Computed values

With one-shot HSE06 on r2SCAN+rVV10 orbitals and geometries, we obtain for a substrate-free film of 10 cation layers cut parallel to (11-20) from a wurtzite-type AlN crystal (P63mc) (double-sided H2O adsorption, 4 per side per 27 Å² cell) (remark: not checked against measurements) an energy with respect to bulk wurtzite (P63mc) and gas-phase H2O at 0 K of -382.0 meV per cation.
Calculations on a free-standing (110) film of 10 cation layers cut from rock salt (Fm-3m) ZnO (2×2 cell, with 5 H2O taken up on each face per 51 Å² cell) with r2SCAN+rVV10 (remark: not checked against measurements) yield an energy with respect to bulk wurtzite (P63mc) and gas-phase H2O at 0 K of 74.7 meV per cation and an E_parent − E_wurtzite, wurtzite being P63mc of 148.0 meV per cation.